Ag2CdSiSe2Te2 (Fmm2), (110) facet, t_film = 15.1 Å / HSE06 / specific surface energy: 0.3 J m⁻²
Ba2Ta2O7 (C2/m), (110) surface, 12.4 Å film / MACE-MPA-0 (machine-learned potential) / specific surface energy: 0.5 J m⁻²
brannerite (UTi2O6), (110) facet, t_film = 10.3 Å / r2SCAN / specific surface energy: 0.9 J m⁻²
CaCo2P2 (P4/nmm), (100) facet, t_film = 3.8 Å / LDA (remark: doubtful: it includes the strain energy of another functional's geometry) / specific surface energy: 1.6 J m⁻²
tricopper germanide (P63/mmc), (0001) facet, t_film = 12.5 Å / vdW-DF2 (remark: doubtful: it includes the strain energy of another functional's geometry) / specific surface energy: 0.2 J m⁻²
Ta2Mn3Si (P63/mmc), (10-10) facet, t_film = 8.3 Å / r2SCAN (remark: doubtful) / specific surface energy: 2.8 J m⁻²
TaV2Ru (F-43m), (110) facet, t_film = 4.3 Å / r2SCAN / specific surface energy: 2.7 J m⁻²
Cs3Ag2Cl3Br2 (I4/mmm), (100) surface, 5.1 Å film / HSE06 / specific surface energy: 0.1 J m⁻²